Computed values

We ran ωB97X-D3(BJ) on the gas-phase abstraction MoO2Cl2 + SiCl3 → MoO2Cl + SiCl4 and found that its d(Mo-Cl) for the reacting bond of reactant 1 is 2.24 angstrom, its MBO(Mo–Cl) for the reacting bond in the first reactant is 1.00 and its Hirshfeld atomic charge on molybdenum in reactant 1 is 0.89 e.

When an O atom (of a hydroxyl; neighbours In at 2.13 Å (which has 5 O), In at 2.17 Å (6 O); H at 0.985 Å; 0.98 Å from the defect) at an O vacancy holding two H (charge 0; as one H on metal and a hydroxyl; the missing O was bonded to 3 In; nearest metals In at 2.0 Å, In at 2.1 Å, In at 2.3 Å, Zn at 3.0 Å and Zn at 3.2 Å) in InGaZnO₄ (amorphous) is calculated with LAK on r2SCAN geometries (remark: such values missed their lab check; a learned potential made the glass; it may ionize in a larger cell; includes a lasting rearrangement of the glass; the sign means little, as η is near 1), the C_Q (e²qQ/h) of ¹⁷O is -4.52 MHz and the ηQ is 0.82.